First-principles data

AlCdGa3O8Zn in P-1, triclinic by HSE => heat of formation -1.90 eV per atom
CdSeSn4Te4 in R3m, rhombohedral by r²SCAN+rVV10 => heat of formation -0.33 eV per atom
C2Ge2TiV3 in P3m1, trigonal by r²SCAN => heat of formation -0.65 eV per atom
TaMoAu2 in Cmmm by PET-OMAD-S (machine-learned potential) => heat of formation 0.03 eV per atom
CdHg2MgSe4 in Pm, monoclinic by r²SCAN => heat of formation -0.67 eV per atom
CoFeSb in P4/nmm, tetragonal by GGA-PBEsol => heat of formation 0.02 eV per atom
AuLa3 in P4/mmm, tetragonal by rMS-RPBEl (remark: doubtful: it includes the strain energy of another functional's geometry) => heat of formation -0.39 eV per atom
BGaInP3 in Imm2, orthorhombic by DFT-LDA => heat of formation -0.09 eV per atom
Cu3Fe2InS6 in C2, monoclinic by DFT-LDA (remark: not the ground state; doubtful: it includes the strain energy of another functional's geometry) => heat of formation -0.41 eV per atom
Au3SiSr2 in Pmm2, orthorhombic by vdW-DF-cx (remark: doubtful: it includes the strain energy of another functional's geometry) => heat of formation -0.67 eV per atom
AlMoW4 in P4/mmm, tetragonal by PET-MAD-S 1.6 (machine-learned potential) => heat of formation 0.06 eV per atom
Sc3TiZn4 in P4/mmm, tetragonal by SOGGA (remark: doubtful: it includes the strain energy of another functional's geometry) => heat of formation -0.31 eV per atom
AsCuGa2Te2 in I-4m2, tetragonal by PET-MAD-S 1.6 (machine-learned potential) => heat of formation -0.38 eV per atom
Pb4SSe2Te in R3m, rhombohedral by SevenNet-l3i5 (machine-learned potential) => heat of formation -0.52 eV per atom
CaGa2O7P2 in R32, rhombohedral by SOGGA (remark: doubtful: it includes the strain energy of another functional's geometry) => heat of formation -2.05 eV per atom
SnGe3 in R3m by rMS-RPBEl (remark: doubtful: it includes the strain energy of another functional's geometry) => heat of formation 0.06 eV per atom
CaTa2O6 in P4/mmm by HSE => heat of formation -3.08 eV per atom
HfLa2N2O4Zr in C2, monoclinic by SevenNet-0 (machine-learned potential) => heat of formation -2.82 eV per atom
TaCo4Al5 in P4/mmm by mBEEF (remark: doubtful: it includes the strain energy of another functional's geometry) => heat of formation -0.61 eV per atom
Sc2ZrMg in Pmm2 by PET-OMat-S (machine-learned potential) => heat of formation 0.05 eV per atom
AlCu2Mo in P63/mmc, hexagonal by r²SCAN => heat of formation 0.17 eV per atom
BHf3N2 in Immm, orthorhombic by r²SCAN => heat of formation -1.57 eV per atom
TeTi3 in P63/mmc, hexagonal by r²SCAN+rVV10 (remark: doubtful: it includes the strain energy of another functional's geometry) => heat of formation -0.32 eV per atom
ordered InSe0.75S0.25 in Pm, monoclinic by MS-B86bl (remark: doubtful: it includes the strain energy of another functional's geometry) => heat of formation -0.47 eV per atom